Computed values

Si(110), with one H on each top Si atom versus amorphous HfO2 with 6.7 OH per nm², initial uptake of MoO2Cl2 with no inhibitor, precursor at 10 Pa
functional: transition-state theory on HSE06-D3(BJ)//r2SCAN+rVV10 (no better than guessing on published processes)
remark: r2SCAN+rVV10 missed its lab check on sticking probabilities; first steps on ideal surfaces, not a film's selectivity; one patch of a glass that a learned potential made; the limits are for a further step that takes 1 s or no time; this approach missed its lab check on selectivity
lower limit of log10 of the uptake rate on Si(110) terminated with H divided by that on HfO2 at 250 °C: -11.2
lower limit of log10 of the uptake rate on Si(110) terminated with H divided by that on HfO2 at 400 °C: -12.5
lower limit of log10 of the uptake rate on Si(110) terminated with H divided by that on HfO2 at 550 °C: -10.8
upper limit of log10[r(Si(110)-H)/r(HfO2)] at 250 °C: -8.3
upper limit of log10[r(Si(110)-H)/r(HfO2)] at 400 °C: -7.4
upper limit of log10[r(Si(110)-H)/r(HfO2)] at 550 °C: -6.8